DFT results

r²SCAN predicts that a Ga atom (bonded to 4 O; 3.71 Å from the defect) at an O vacancy holding two H (charge +2; as one H on metal and a hydroxyl; the missing O was bonded to 2 Ga and 1 Zn; nearest metals Ga at 1.8 Å, Ga at 1.9 Å, Zn at 2.5 Å, Zn at 3.9 Å and Ga at 3.9 Å) in InGaZnO4 in the amorphous phase (remark: such values missed their lab check; a learned potential made the glass; the sign means little, as η is near 1) has a ⁷¹Ga quadrupolar coupling constant C_Q of 12.7 MHz and an asymmetry ηQ of the quadrupole coupling tensor of 0.90.